crystal	symmetry	case	theory	remark	result
GaIrMgTi	F-43m	-	LDA	-	harmonic average of the effective mass of holes over crystal directions 0.694 m_0; G_VRH 63.07 GPa; isotropic Young's modulus in the Voigt–Reuss–Hill (VRH) scheme 168.6 GPa; elastic stiffness constant C11 202.1 GPa; elastic stiffness constant C12 157.2 GPa
Se3TlY	R3m	-	rev-vdW-DF2	-	harmonic average of the effective mass of holes over crystal directions 0.490 m_0; G_VRH 15.20 GPa; isotropic Young's modulus in the Voigt–Reuss–Hill (VRH) scheme 39.72 GPa; elastic stiffness constant C11 66.73 GPa; elastic stiffness constant C12 27.08 GPa
LiPtSiY	F-43m	-	MS2	-	harmonic average of the effective mass of holes over crystal directions 0.274 m_0
InCdBiBr4Cl2	C2	-	rev-vdW-DF2	-	harmonic average of the effective mass of holes over crystal directions 0.896 m_0; maximum phonon frequency at Γ (simulation cell) 190.9 1/cm
KCaAs	P4/nmm	-	PBEsol	doubtful	harmonic average of the effective mass of holes over crystal directions 1.585 m_0
Cl2O4PbSb2Sr	Amm2	-	LDA	doubtful	harmonic average of the effective mass of holes over crystal directions 1.276 m_0
MgLa2GeO6	C2/m	-	r2SCAN	doubtful	harmonic average of the effective mass of holes over crystal directions 1.543 m_0
BaMoO4	I4_1/amd	-	PBEsol	doubtful	harmonic average of the effective mass of holes over crystal directions 2.537 m_0
Ga5P4Sb	Cm	-	PBEsol	doubtful	harmonic average of the effective mass of holes over crystal directions 0.173 m_0
β-CN2Sr	-	under 6 GPa pressure	TPSS	-	harmonic average of the effective mass of holes over crystal directions 0.828 m_0
HgI6PdTl2	C2/m	-	r2SCAN	doubtful	harmonic average of the effective mass of holes over crystal directions 1.326 m_0
AsCs2Rb	Fm-3m	-	r2SCAN	-	harmonic average of the effective mass of holes over crystal directions 0.957 m_0; elastic stiffness constant C11 12.82 GPa; elastic stiffness constant C12 12.84 GPa; elastic stiffness constant C44 11.60 GPa
In2SSe2	C2/m	-	r2SCAN	doubtful	harmonic average of the effective mass of holes over crystal directions 0.671 m_0
YScV2O8	I-4	-	r2SCAN	doubtful	harmonic average of the effective mass of holes over crystal directions 1.967 m_0
Bi2La2O4SSe	Pm	-	r2SCAN+D4	doubtful	harmonic average of the effective mass of holes over crystal directions 1.483 m_0
ZrAuGa	F-43m	-	WC	-	harmonic average of the effective mass of holes over crystal directions 0.258 m_0
I5In2K3	I4/mmm	-	r2SCAN	-	harmonic average of the effective mass of holes over crystal directions 0.414 m_0
Br4I2InTlZn	C2	-	r2SCAN+D3(BJ)-ATM	-	harmonic average of the effective mass of holes over crystal directions 0.761 m_0
MgSnF6	Fm-3m	-	PBEsol	doubtful	harmonic average of the effective mass of holes over crystal directions 2.785 m_0
CsRbS4SnTh	P2/m	-	r2SCAN+SOC	-	harmonic average of the effective mass of holes over crystal directions 0.588 m_0
GaInO8Sb2	P-1	-	r2SCAN	-	harmonic average of the effective mass of holes over crystal directions 1.491 m_0; maximum phonon frequency at Γ (simulation cell) 787.9 1/cm; mixing enthalpy with respect to P21/c GaSbO4 and P21/c InSbO4 15.23 meV/atom
H2HfTe	I4mm	-	LDA+SOC	doubtful: the gap is so narrow that the bands may be inverted	harmonic average of the effective mass of holes over crystal directions 0.368 m_0
KSbSe2	R-3m	-	LDA	doubtful	harmonic average of the effective mass of holes over crystal directions 1.100 m_0
Sn2Cd2SSe3	R3m	-	TASK	-	harmonic average of the effective mass of holes over crystal directions 0.449 m_0